First-principles data

crystal & symmetry & system & functional & result \\
\hline
orthorhombic tantalum pentoxide (Ta₂O₅) & Pmmn & (010) face, thickness t = 13.0 Å & DFT (PBE) & surface energy 0.68 J/m² \\
monoclinic ClKO₃(010) slab & - & thickness t = 5.6 Å & DFT (PBEsol) & ionization potential 6.91 eV \\
MgCd2Zn3O6 & Cm & - & SevenNet-l3i5 (machine-learned potential) & volume 13.8 Å³ per atom \\
LaSb2As3 & P-6m2 & - & DFT (PBE) & density of states within about 0.4 eV of the Fermi level 0.393 states/eV per atom \\